DD-PBE0 on HSE06 geometries run on β-Ga2O3 in C2/m, no. 12, V_Ga-Ti_Ga, charge +1, spin 1/2, on the Ga site with 4 O at a mean 1.84 Å and the Ga site with 4 O at a mean 1.84 Å, about C2 symmetry, nucleus: Ga with 4 O at 1.82 to 1.87 Å, 3.53 Å from the atom with the most spin, mean of 2 alike (remark: the ground state is unsure; may be spin-contaminated) finished: quadrupole coupling eQVzz/h of ⁶⁹Ga = -24.3 MHz, net spin on the atom (in its Voronoi cell) = 0.004 electrons
PBEsol on HSE06 geometries run on α-GaN, Ge_Ga-Fe_Ga, charge +1, spin 5/2, about Cs symmetry, nucleus: Ga with 4 N at 1.93 to 1.99 Å, 3.18 Å from the atom with the most spin, mean of 2 alike finished: quadrupole coupling eQVzz/h of ⁶⁹Ga = 11.6 MHz, net spin on the atom (in its Voronoi cell) = 0.014 electrons
DFT-HSE06 run on InGaZnO4 in P2/m, W on In's site next to interstitial F, Ga and Zn ordered in rows, charge +1, spin 1/2, on the In site with 6 O at a mean 2.19 Å, about Cs symmetry, nucleus: Ga with 5 O at 1.86 to 2.09 Å, 3.64 Å from the atom with the most spin (remark: sensitive to the k-mesh) finished: quadrupole coupling eQVzz/h of ⁶⁹Ga = 23.2 MHz, field-gradient asymmetry η = 0.01, net spin on the atom (in its Voronoi cell) = 0.001 electrons, net s spin on the atom (in its PAW sphere) = 0.001 electrons, net p spin on the atom (in its PAW sphere) = 0.001 electrons
PBEsol on HSE06 geometries run on α-Al2O3, Mg_Al-Ga_Al, charge 0, spin 1/2, about C1 symmetry, nucleus: Ga with 5 O at 1.84 to 2.08 Å, part of the defect, 2.33 Å from the atom with the most spin finished: quadrupole coupling eQVzz/h of ⁶⁹Ga = 23.2 MHz, net spin on the atom (in its Voronoi cell) = 0.002 electrons